Computed values

[rev-vdW-DF2//r2SCAN+rVV10] atomic O adsorbed on α-cristobalite SiO2(101) with 4.9 Cl per nm², adsorbate density 0.61 nm^-2 (remark: not checked against measurements; at best metastable, as a reacted form is lower in r2SCAN+rVV10; a bond of the surface opens): adsorbate binding energy Eb (more negative = stronger binding) = -1.28 eV, adsorption energy using one-half the total energy of free O2 as the zero = 1.80 eV
[a collision-limit estimate on ωB97M-V//PBE0-D3(BJ)] gas-phase reaction IrCp(C2H4)(CO) → IrCp(C2H4) + CO (remark: not checked against measurements): log₁₀ of the upper-bound high-pressure-limit rate coefficient in s⁻¹ at 200 °C = -8.2, log₁₀ of the upper-bound high-pressure-limit rate coefficient in s⁻¹ at 300 °C = -3.6, log₁₀ of the upper-bound high-pressure-limit rate coefficient in s⁻¹ at 400 °C = -0.4
[r2SCAN ΔSCF on r2SCAN+rVV10 geometries] hydroxylated monoclinic ZrO2 (-111) facet with 4.5 μ-OH groups per nm², C atom (in C7H12HfNO; bonded to 3 H and N; one of 2 alike) of the adsorbed product of the step O-Hf(C5H5)(NMe2)2* + H2O → O-Hf(C5H5)(NMe2)(OH)* + HNMe2 (earlier: HfCp(NMe2)3 binds at O-H and loses NMe2 as HNMe2), 0.75 nm⁻² coverage (remark: not checked against measurements; the product may have lower forms): shift in C 1s core-electron binding energy (CEBE) from C coordinated to 3 H and one N in an isolated HfCp(NMe2)3 molecule = -0.55 eV, C 1s core-level shift in the initial-state approximation, referenced to C bonded to 3 H and N in gaseous tris(dimethylamido)cyclopentadienylhafnium = 0.43 eV, final-state term of ΔEB(C 1s) relative to C bonded to 3 H and N in gaseous Hf(C5H5)(NMe2)3 = -0.98 eV
[transition-state theory on rev-vdW-DF2//r2SCAN+rVV10] clean W(110), HfI4 adsorbed on a full inhibitor layer of 3-hexyne (bound by hexyne → C6H9* + ½ H2; 3.4 per nm²), A = 1.48 nm², P = 10 Pa (remark: not checked against measurements; with estimated vibrations): lg θeq for molecular adsorption at 250 °C, with no reactions considered = -9.9
[HSE06 on r2SCAN+rVV10 geometries] yttrium-doped Hf0.5Zr0.5O2 in the polar Pca2_1 phase, Y on 6.25% of cation sites with compensating V_O on 1.56% of O sites, (001) thin film, in-plane biaxial strain -3%, one Hf15Zr15Y2O63 quasirandom supercell, homogeneous ferroelectric switching with the path passing through the tetragonal polymorph: calculated VBM–CBM gap (at the transition state) = 5.19 eV
[scalar-relativistic r2SCAN] two-atom system of uncharged Cl and Ca in free space, zero of energy at infinitely separated atoms, lowest electronic state obtained (remark: not checked against measurements): interatomic potential at 0.15 Å = 11743.2 eV, interatomic potential at 0.2 Å = 6744.0 eV, interatomic potential at 0.25 Å = 4315.0 eV, interatomic potential at 0.3 Å = 2938.2 eV, interatomic potential at 0.35 Å = 2017.3 eV, interatomic potential at 0.4 Å = 1430.3 eV
[RPBE-D3//r2SCAN+rVV10] F atom adsorbed on bare AlN(10-10), adsorbate density 1.08 nm^-2 (remark: not checked against measurements): adsorbate binding energy Eb (more negative = stronger binding) = -4.51 eV, adsorption energy using one-half the total energy of free F2 as the zero = -3.53 eV
[HSE06] complex of one oxygen vacancy and 2 hydrogen atoms near the a-HfO2/a-InGaZn4O7 interface, in the amorphous InGaZn4O7, 0.9 Å away from interface 2 (remark: one site in one model): total spin magnetic moment (q = +2) = 0.00 μ_B
[HSE06-D3//r2SCAN+rVV10] SiH(NMe2)3 adsorbed on amorphous InGaZnO4 with 6.9 OH per nm², coverage 0.86 per nm², reacted: split into SiC6H18N3 (on O) and H (on Ga), 1 Si-H bond opened (remark: not checked against measurements; one small patch, and a learned potential made the glass; the surface is metastable, as it has a lower form; other products may be lower): E_ads for reactive adsorption from the gas phase (negative if exothermic) = -2.18 eV
[PBEsol] monoclinic (P21/c) ZrO2 with Y on 6.25% of the cation sites and compensating vacancies on 1.56% of the O sites, clamped to the polar phase's (001) plane at +2% biaxial strain, in its own lowest orientation, one quasi-random Zr30Y2O63 cell (remark: not checked against measurements): mean static dielectric constant at fixed strain = 20.1, out-of-plane static dielectric constant at constant strain, long and twofold axes lying in the film plane = 22.5, mean optical dielectric constant = 5.18, smallest principal static relative permittivity, strain-clamped = 17.4, intermediate principal value of the clamped static dielectric tensor = 20.4, highest principal component of the static clamped-strain permittivity = 22.5
[r2SCAN + one-dimensional multiphonon theory with HSE06 coupling] monoclinic hafnium oxide, H–F defect pair (H_i–F_i), total spin moment of 1 μB in the +1 charge state and 0 μB in the 0 charge state (remark: the host also self-traps holes; from an extrapolated curve; near or past the s-wave limit, so it only shows fast capture; such values missed their lab check badly, and real capture can be far faster): direct multiphonon hole capture cross-section at 300 K, charge state 0 = 3.6e-17 cm²
[scalar-relativistic r2SCAN] two-atom system of uncharged Si and Ta in free space, lowest state found, positive when the dipole vector (− to +) points toward Ta: dipole moment at R = 1.2 Å = 2.35 D, dipole moment at R = 1.3 Å = 2.36 D, dipole moment at R = 1.4 Å = -0.11 D, dipole moment at R = 1.5 Å = 0.52 D, dipole moment at R = 1.6 Å = 1.21 D, dipole moment at R = 1.8 Å = 2.21 D
[r2SCAN with HSE06 band edges] sinoite (disilicon dinitride oxide), H on the N site (H_N) (remark: the host's gap may be too narrow; the carriers probably lie mostly on the host's atoms): (2+/0) charge transition level above the VBM = 2.00 eV, (2+/0) charge transition level below the CBM = 4.61 eV, (0/2-) charge transition level above the VBM = 5.01 eV, (0/2-) charge transition level below the CBM = 1.60 eV
[r2SCAN+rVV10] wurtzite AlN co-doped with Zn (25% of cation sites) and Ta (12.5% of cation sites), 0 GPa, Al30Zn12Ta6N48 quasirandom supercell, single configuration (remark: this method missed its lab check): high-frequency relative permittivity ε∞ perpendicular to c = 5.18, ε∞,∥ = 5.59
[PBEsol ΔSCF on r2SCAN+rVV10 geometries] clean Ir(111), C atom (in C14H17Ru; bonded to 3 H and C; 3.3 Å above the adsorbate-free surface's top heavy atom) of reacted Ru(EtCp)2 (split into C14H17Ru (on Ir) and H (on Ir)), 0.98 nm⁻² coverage (remark: its lab check passed, but had no case like this; other products may be lower): EB(C 1s) (EF = 0, calibrated to one experimental line) = 284.26 eV
[LAK on r2SCAN geometries] a-In-Zn-O (cation ratio In:Zn = 1:1), Zn atom (bonded to 4 O; 3.50 Å from the defect) at interstitial H (charge -1; as a hydroxyl; nearest metals Zn at 2.7 Å, In at 2.7 Å, In at 2.8 Å, Zn at 2.8 Å and In at 3.0 Å) (remark: such values missed their lab check; a learned potential made the glass; it may ionize in a larger cell; metals trap two of the electrons, and in HSE06 such forms are almost never as stable as charge +1; includes a lasting rearrangement of the glass; the sign means little, as η is near 1): ⁶⁷Zn quadrupolar coupling constant C_Q = 22.1 MHz
[rev-vdW-DF2] surface reaction Al(CH3CH(CH2)CH3)3Br(ads) → Al(CH3CH(CH2)CH3)2Br(ads) + CH3CH(CH2)CH3(ads) on aluminum-terminated Al3Ta(110) (remark: this method missed its lab check; only an estimate, as no saddle converged): activation barrier relative to the adsorbed reactant = 0.45 eV
[ωB97M-V//PBE0-D3(BJ)] the gas-phase reaction Mo(OiPr)4 → MoH(OiPr)3 + Me2CO (remark: not checked against measurements; a ground state's spin is unsure): one-step activation enthalpy at 298 K = 113.0 kJ mol⁻¹, activation Gibbs energy ΔG‡ at 298 K and 1 bar for a single step = 116 kJ mol⁻¹, activation Gibbs energy ΔG‡ at 500 K and 1 bar for a single step = 117 kJ mol⁻¹, activation Gibbs energy ΔG‡ at 700 K and 1 bar for a single step = 117 kJ mol⁻¹
[B2GP-PLYP-D3(BJ)//ωB97X-D3(BJ)] the gas-phase dissociative ionization e⁻ + BH3(SMe2) → BH3⁺ + Me2S + 2 e⁻ (remark: not checked against measurements): thermodynamic threshold energy at 0 K = 12.85 eV
[HSE06-D3//r2SCAN+rVV10] AlHMe2 adsorbed on hydroxylated anatase TiO2(001), with 4.7 terminal OH per nm², coverage 0.78 per nm², reacted: split into AlCH3 (on O) and CH4 (unbound), 1 Al-H and 1 Al-C bonds opened and 1 C-H bond formed (remark: not checked against measurements; electrons probably enter the slab's conduction band, so it's sensitive to the cell and method; the real surface's reconstruction is left out; counts from the monomer, though the vapour can be largely dimers; other products may be lower): E_ads for reactive adsorption from the gas phase (negative if exothermic) = -2.33 eV
[RPBE] silver segregated at the Cu(111)∥Ru(0001) coincidence interface, A = 0.72 nm² per solute, coincidence lattice of 13:12 surface meshes, azimuthal rotation 16.1°, Ru strained by -2.7% and -2.7% (remark: not checked against measurements; an idealized interface, with no sites tried inside the Ru): impurity segregation energy from substitutional solution in bulk copper, energetically most favourable site (negative if bound) = -0.09 eV
[r2SCAN] Rh self-diffusion along the Σ9 (221)[1-10] symmetric tilt grain boundary in fcc Rh (remark: this method missed its lab check): activation energy for diffusion along [1-10] (including any defect formation energy) = 2.19 eV, activation energy for diffusion along [11-4] (including any defect formation energy) = 2.19 eV, change in diffusion activation energy from bulk to boundary (direction of lowest activation energy) = -1.51 eV
[r2SCAN+rVV10] wurtzite GaN co-doped with Mg (16.7% of cation sites) and Si (16.7% of cation sites), (0001) film, 0% biaxial strain, one Ga32Mg8Si8N48 SQS: mean Z* of N normal to the c axis = -2.59 e, average Born effective charge of N along the c axis = -2.71 e
[PBE0-D3(BJ)//ωB97X-D3(BJ)] gas-phase ion-pair formation e⁻ + FeCpCl(CO)2 → FeCpCl(CO)⁻ + CO⁺ + e⁻ (remark: not checked against measurements; the double hybrid and the other functionals disagree; a ground state's spin is unsure): thermodynamic threshold energy at 0 K = 13.11 eV